{"compound": "PbCs2Se2", "space_group": "#14", "method": "DD-r2SCANH with spin-orbit coupling", "excess of the least direct gap over the band gap by DD-r2SCANH [eV]": 0.02}
{"compound": "Ba2MgZnAs2F2", "space_group": "P-4m2", "method": "DD-r2SCANH with spin-orbit coupling", "excess of the least direct gap over the band gap by DD-r2SCANH [eV]": 0.00}